ordered Hg0.25Zn0.75Te0.75S0.25 (Cm, #8) | DFT (PBEsol) | formation energy -0.36 eV/atom
ordered ZnS0.6Te0.4 (C2, #5) | r2SCAN meta-GGA | formation energy -0.78 eV/atom
Co2CsP2 (I4/mmm, #139) | BLYP | formation energy -0.59 eV/atom
sodium ozonide (Imm2, #44) | HSE06 hybrid DFT | formation energy -0.36 eV/atom
Ag6S2Se (I4/mmm, #139) | PET-OMat-S (machine-learned potential) | formation energy -0.01 eV/atom
GaIn5Se6 (Cm, #8) | HSE06+D3(BJ) | formation energy -0.58 eV/atom
Ni2In (Fd-3m) | MS-PBEl | formation energy -0.01 eV/atom
AlSnTi6 (P4/mmm, #123) | optB88-vdW | formation energy -0.27 eV/atom
ordered Cs0.5Rb0.5Br (R-3m, #166) | DFT (PBEsol) | formation energy -1.88 eV/atom
Cu2In2S2Se3Zn (Cm, #8) | HSE06 hybrid DFT | formation energy -0.66 eV/atom
ordered Ga0.2Al0.8P0.4As0.6 (R3m, #160) | OFR2 (remark: doubtful: it includes the strain energy of another functional's geometry) | formation energy -0.55 eV/atom
CdCu2S2Se2Sn (Fmm2, #42) | DFT-LDA (remark: doubtful: it includes the strain energy of another functional's geometry) | formation energy -0.36 eV/atom
Ir2RuW (Ama2, #40) | AM05 (remark: doubtful: it includes the strain energy of another functional's geometry) | formation energy -0.33 eV/atom
ordered Cd0.5Hg0.5Se0.25Te0.75 (Pmm2, #25) | HSE06 hybrid DFT | formation energy -0.45 eV/atom
CaFe3Si6Sr2 (C2/m, #12) | optB86b-vdW (remark: doubtful: it includes the strain energy of another functional's geometry) | formation energy -0.41 eV/atom
Cd2O6PY (R-3, #148) | r2SCAN+rVV10 | formation energy -2.25 eV/atom